DFT results

We ran r2SCAN on interstitial Cl in Ta2AlC [P63/mmc] (most stable site, Cl next to 2 Ta and 3 Al) (remark: rough, from a coarse k-mesh) and found that its relaxation volume is 13.3 Å³.
When the point defect Os_{Al} in sapphire (Al₂O₃) (ground-state configuration in each charge state) is calculated with HSE06 (remark: not checked against measurements), the relaxation volume (charge -1, Fermi level at the valence band top) is 8.9 Å³, the relaxation volume (charge -1, Fermi level at the conduction band bottom) is 0.7 Å³, the slope of the formation energy with tensile biaxial strain in the (001) plane (charge -1, Fermi level at the valence band top) is -304 meV/% and the slope of the formation energy with tensile strain under uniaxial stress along [100] (charge -1, Fermi level at the valence band top) is -107 meV/%.
We ran HSE06 on C on Si's site next to vanadium (V, which isn't a vacancy) on Si's site in 4H-SiC [P63mc] (in its lowest form at each charge) (remark: not checked against measurements) and found that its relaxation volume (charge 0) is -6.7 Å³, its slope of the formation energy with tensile biaxial strain in the (001) plane (charge 0) is 140 meV/%, its slope of the formation energy with tensile strain under uniaxial stress along [100] (charge 0, minimum over orientations) is 23 meV/% and its slope of the formation energy with tensile strain under uniaxial stress along [100] (charge 0, maximum over orientations) is 73 meV/%.
When the point defect Cd_{Sn} in rutile SnO₂ (ground-state configuration in each charge state) is calculated with r2SCAN (remark: not checked against measurements), the relaxation volume (charge 0) is 4.1 Å³.
We ran HSE06 on the point defect V_{Te} in ZnTe (ground-state configuration in each charge state) (remark: not checked against measurements) and found that its relaxation volume (charge +2, Fermi level at the valence band top) is 31.6 Å³, its relaxation volume (charge +2, Fermi level at the conduction band bottom) is 66.6 Å³, its slope of the formation energy with tensile biaxial strain in the (001) plane (charge +2, Fermi level at the valence band top) is -87 meV/% and its slope of the formation energy with tensile strain under uniaxial stress along [110] (charge +2, Fermi level at the valence band top) is -43 meV/%.
We ran PBEsol on Pd on Ni's site next to a vacancy of Ni in Ni [Fm-3m] (in the lowest form on its migration path) (remark: a rival form or path lies close; the same calculation in RPBE missed its lab check) and found that its relaxation volume is 0.9 Å³.
When interstitial Br in IrSi [Pnma] (another low site, Br takes a site of Si and pushes that atom out, Br next to 6 Ir and 2 Si, host Si displaced off the lattice sites, 0.14 Å from the nearest ideal Si site) is calculated with r2SCAN (remark: rough, from a coarse k-mesh), the relaxation volume is 23.5 Å³.
When a P_{N}-V_{N} pair in theta-TaN [P-6m2] (most stable configuration on the diffusion path) is calculated with RPBE (remark: a rival form or path lies close; a doubtful electronic state; not checked against measurements), the relaxation volume is 10.9 Å³.
When the bound P–vacancy pair, with the vacancy on the Si site, in TaSi₂ [P6₂22] (P adjacent to 5 Ta and 7 Si) is calculated with r2SCAN (remark: rough, from a coarse k-mesh), the relaxation volume is -1.0 Å³.
We ran HSE06 on a Cd_{Ga}-Zn_{Ga} pair in GaP (ground-state configuration in each charge state) (remark: not checked against measurements) and found that its relaxation volume (charge 0) is 8.3 Å³, its slope of the formation energy with tensile biaxial strain in the (001) plane (charge 0, minimum over orientations) is -80 meV/%, its slope of the formation energy with tensile biaxial strain in the (001) plane (charge 0, maximum over orientations) is 4 meV/%, its slope of the formation energy with tensile strain under uniaxial stress along [110] (charge 0, minimum over orientations) is -67 meV/% and its slope of the formation energy with tensile strain under uniaxial stress along [110] (charge 0, maximum over orientations) is 71 meV/%.
We ran r2SCAN on the point defect Siᵢ in zinc-blende BN (most stable configuration on the diffusion path) (remark: a rival form or path lies close; not checked against measurements) and found that its relaxation volume (charge +2, Fermi level at the valence band top) is 18.6 Å³ and its relaxation volume (charge +2, Fermi level at the conduction band bottom) is 19.6 Å³.
We ran HSE06 on Nb on Hf's site next to Sc on Hf's site in monoclinic HfO2 [P21/c] (in its lowest form at each charge) (remark: not checked against measurements) and found that its relaxation volume (charge 0) is -3.6 Å³, its slope of the formation energy with tensile biaxial strain in the (001) plane (charge 0) is 75 meV/% and its slope of the formation energy with tensile strain under uniaxial stress along [100] (charge 0) is 22 meV/%.